Simulation summary

[GGA-PBEsol] La2Au2CuPt3 (space group No. 8), biaxial ε∥ = +1.2%, (001) plane (remark: doubtful): density of states within about 0.2 eV of the Fermi level = 0.359 states/eV per atom
[HSE] RuCoCuAl (space group No. 99) (remark: doubtful: the run may have ended in a false, metastable or unconverged electronic or spin state): density of states within about 0.2 eV of the Fermi level = 0.366 states/eV per atom, spin polarisation near the Fermi level = -46.67 %, largest spin moment on one atom = 1.765 μB
[r²SCAN] MoIrRu3Ni3 (space group No. 115): density of states within about 0.2 eV of the Fermi level = 1.099 states/eV per atom, shear modulus (Hill average) = 129.7 GPa, Young's modulus (Hill average) = 338.7 GPa, elastic constant C11 = 397.3 GPa, elastic constant C12 = 246.7 GPa, elastic constant C13 = 222.0 GPa
[DFT-LDA] NbSnPtS6 (space group No. 156), at p = 4 GPa: density of states within about 0.2 eV of the Fermi level = 0.279 states/eV per atom
[r²SCAN] Nb4V2Mo3 (space group No. 164), biaxial ε∥ = -2%, (0001) plane: density of states within about 0.2 eV of the Fermi level = 1.044 states/eV per atom, mean in-plane stress, positive in tension = -2.588 GPa
[vdW-DF3-opt1] rhombohedral LaNiO3, biaxial ε∥ = +3%, (0001) plane: density of states within about 0.2 eV of the Fermi level = 0.454 states/eV per atom
[r²SCAN+SOC] A15 V3Sn, under biaxial strain of -1.5% in the (111) plane, other dimensions fixed (remark: doubtful: the average over energy may be far from the value at the Fermi level itself, and can even change the other way): density of states within about 0.2 eV of the Fermi level = 1.405 states/eV per atom
[SCAN] Mg3AuAg2 (space group No. 123): density of states within about 0.2 eV of the Fermi level = 0.278 states/eV per atom
[GGA-PBEsol] ZnGa2GeO6 (space group No. 123): density of states within about 0.2 eV of the Fermi level = 0.383 states/eV per atom
[GGA-PBEsol] Nb8Re (space group No. 139): density of states within about 0.2 eV of the Fermi level = 1.091 states/eV per atom, shear modulus (Hill average) = 38.94 GPa, Young's modulus (Hill average) = 109.7 GPa, elastic constant C11 = 292.3 GPa, elastic constant C12 = 143.4 GPa, elastic constant C13 = 159.8 GPa
[optB88-vdW] Sc2CoRh3Sn2 (space group No. 69), under uniaxial strain of +3% in the [100] direction: density of states within about 0.2 eV of the Fermi level = 0.535 states/eV per atom
[DFT-LDA] RuCu3Al6 (space group No. 156): density of states within about 0.2 eV of the Fermi level = 0.205 states/eV per atom